{"formula": "RbKSbF5", "sg": "#63", "xc": "r2SCAN+rVV10", "slope of Eg versus pressure [meV/GPa]": -1.0, "theoretical band gap volume deformation potential [eV]": 0.03, "theoretical logarithmic volume derivative of the minimum direct bandgap [eV]": -0.10, "bulk modulus [GPa]": 27.3}
{"formula": "Zr3Co8Ga", "sg": "#160", "xc": "r2SCAN", "average Bader volume per Zr atom [Å³]": 13.4, "average Bader volume per Co atom [Å³]": 13.3, "average Bader volume per Ga atom [Å³]": 15.2}
{"formula": "Au3NbTe4", "sg": "#215", "xc": "r2SCAN+rVV10", "Pugh's ductility index (B/G)": 1.81, "speed of sound (longitudinal) [km/s]": 2.65, "transverse sound velocity [km/s]": 1.50, "Debye-averaged speed of sound [km/s]": 1.66, "θD [K]": 160, "minimal lattice thermal conductivity (k_min) [W/mK]": 0.33}
{"formula": "Ag3Hf3S8", "sg": "#166", "xc": "r2SCAN", "theoretical E_gap [eV]": 0.00}
{"formula": "BaNiH6", "sg": "R-3m", "xc": "r2SCAN", "conduction-band effective mass [m_0]": 0.49}
{"formula": "Ba2MnB6O12", "sg": "#148", "xc": "r2SCAN+U shifted to the HSE06 gap", "energy at which direct absorption first reaches 1 per micrometre [eV]": 5.91, "theoretical absorption onset relative to the band gap [eV]": 0.79, "energy at which direct absorption first reaches 10 per micrometre [eV]": 7.63, "linear absorption coefficient (direct transitions, 589 nm) [per μm]": 0.00, "photovoltaic efficiency limit of a 0.5 μm film from direct optical transitions [%]": 0.0}
{"formula": "Ba4LuRe2O12", "sg": "#166", "xc": "r2SCAN", "magnitude of the Re spin magnetic moment with spin-orbit coupling [μB]": 0.19, "total spin moment (SOC included) [μB per formula unit]": 0.92}
{"formula": "Ti4FeZn3", "sg": "P4/mmm", "xc": "r2SCAN", "ρλ product along the least favorable axis [×10⁻¹⁶ Ω m²]": 297}
{"formula": "Ba3Zn11", "sg": "#71", "xc": "r2SCAN", "V/N [Å^3/atom]": 22.6}
{"formula": "KSb2", "sg": "#12", "xc": "r2SCAN+rVV10", "Bader partial charge averaged over K sites [e]": 0.76, "Bader partial charge averaged over Sb sites [e]": -0.38}
{"formula": "Sc4Sb2AsS", "sg": "#10", "xc": "r2SCAN", "4s-projected electron count per As site in the occupied bands": 1.6, "occupied As 4s band center relative to the Fermi level [eV]": -11.52, "4p-projected electron count per As site in the occupied bands": 4.1, "occupied As 4p band center relative to the Fermi level [eV]": -3.34, "3p-projected electron count per S site in the occupied bands": 4.8, "occupied S 3p band center relative to the Fermi level [eV]": -5.17}
{"formula": "Ca2Pt2InGe3", "sg": "#8", "xc": "r2SCAN", "zz component of the In electric-field-gradient tensor in its principal axis system [×10²¹ V/m²]": 8.09, "In quadrupolar asymmetry parameter ηQ": 0.07, "abs(CQ) for In [MHz]": 151, "highest ν_NQR(In) [MHz]": 25.1}
{"formula": "LaZn13", "sg": "#226", "xc": "r2SCAN", "ε2^inter(0.5 eV)": 47, "ε2^inter(0.75 eV)": 39, "ε2^inter(1 eV)": 35, "ε2^inter(1.25 eV)": 40, "ε2^inter(1.5 eV)": 40, "ε2^inter(2 eV)": 39}
{"formula": "CaYAsSe", "sg": "#160", "xc": "r2SCAN+rVV10", "theoretical minimum direct band gap [eV]": 1.56}
{"formula": "LiPuSnCl6", "sg": "#163", "xc": "r2SCAN+rVV10 shifted to the HSE06 gap", "index of refraction at 589 nm for light polarized perpendicular to the c-axis": 1.89, "refractive index nc at 589 nm": 1.87}
{"formula": "MgVP2O7", "sg": "#14", "xc": "r2SCAN+U", "3d-projected electron count per V site in the occupied bands": 3.4, "V 3d-band center vs. VBM (occupied states) [eV]": -0.67, "3p-projected electron count per P site in the occupied bands": 1.0, "P 3p-band center vs. VBM (occupied states) [eV]": -7.93, "2p-projected electron count per O site in the occupied bands": 4.9, "O 2p-band center vs. VBM (occupied states) [eV]": -5.72}